First-principles data

r²SCAN+rVV10 predicts that the band of the twist of SiH2 bonded to Cl and Si (one mode per cell) at the reacting site after the step SiH2Cl2(g) → SiH2Cl* + Cl* (at two bonded surface atoms (bare Si and bare Si)) on otherwise H-covered Si(110) (1.3 nm² cell) (remark: not checked against measurements; the product may have lower forms) has an infrared intensity I_⊥ (per cell, field perpendicular to the surface plane) of 1.6 km/mol.
PBEsol predicts that the band of the antisymmetric Hf-O stretch of O bonded to two Hf and Mo (mixed with the skeletal bend at Mo bonded to Cl and five O; skeletal bend at Hf bonded to seven O; one mode per cell) at the reacting site before the step O-H* + O-MoO2Cl* → (O)2MoO2* + HCl (earlier: MoO2Cl2 binds at O-H and loses Cl as HCl) on hydroxylated m-HfO2(001) surface at a bridging OH coverage of 7.6 nm⁻² (1.1 nm² cell) (remark: not checked against measurements; less sure, as it couples to atoms that were held; rough, from few k-points) has an infrared band strength per cell, summed over the two in-plane axes of 520 km/mol.
PBEsol predicts that the band of the bend of OH bonded to three Al (mixed with the antisymmetric Al-O stretch of OH bonded to three Al; the lower in wavenumber of 2 such; 7 modes per cell) on hydroxylated α-Al2O3(0001) (5.1 terminal OH/nm², 5.1 bridging OH/nm²) (1.4 nm² cell) (remark: not checked against measurements; rough, from few k-points) has an infrared band strength per cell, summed over the two in-plane axes of 2400 km/mol.
PBEsol predicts that the band of the antisymmetric Si-C stretch of CH3 bonded to Si (mixed with the rock of CH3 bonded to Si; skeletal bend at Si bonded to two C, N and O; one mode per cell) at the reacting site after the step O-H* + SiMe3(NEt2) → O-SiMe2(NEt2)* + CH4 on Q³ α-cristobalite SiO2(101) surface (4.9 SiOH nm⁻²) (1.6 nm² cell) (remark: not checked against measurements; the product may have lower forms) has an infrared intensity I_⊥ (per cell, field perpendicular to the surface plane) of 5.2 km/mol.
rev-vdW-DF2 gives the band of the symmetric Ru-C stretch of CH2 bonded to C and three Ru (mixed with the skeletal bend at Ru bonded to C and 9 Ru; 2 modes per cell) at the reacting site after the step ZnEt* → Zn* + Et* (earlier: ZnEt2 dissociates at its bond to Et) on bare Ru(0001) (1.0 nm² cell) (remark: not checked against measurements; the product may have lower forms) an infrared intensity I_⊥ (per cell, field perpendicular to the surface plane) of 0.4 km/mol.
PBEsol predicts that the band of the Si-H stretch of SiH bonded to two Cl and N (one mode per cell) at the reacting site after the step N-H* + SiHCl3 → N-SiHCl2* + HCl on β-Si3N4(0001) surface terminated with 6.0 NH2 and 6.0 NH per nm² (1.5 nm² cell) (remark: not checked against measurements; the product may have lower forms; rough, from few k-points) has an infrared band strength per cell, summed over the two in-plane axes of 120 km/mol.
PBEsol gives the band of the O-H stretch of weakly hydrogen-bonded OH bonded to two Zn (the higher in wavenumber of 2 such; one mode per cell) at the reacting site before the step O-MoO2Cl* + H2O → O-MoO2(OH)* + HCl (earlier: MoO2Cl2 binds at O-H and loses Cl as HCl) on a-InGaZnO4 (6.9 OH/nm²) (1.2 nm² cell) (remark: not checked against measurements; one small patch, and a learned potential made the glass) an infrared intensity I_⊥ (per cell, field perpendicular to the surface plane) of 33 km/mol.
PBEsol gives the band of the skeletal bend at CH bonded to two C and two Mo (the lower in wavenumber of 2 such; 2 modes per cell) at the reacting site before the step C5H5* + H* → CpH (earlier: CpH dissociates at a bond to H) on bare Mo(110) surface (1.1 nm² cell) (remark: not checked against measurements) an infrared intensity I_⊥ (per cell, field perpendicular to the surface plane) of 0.0 km/mol.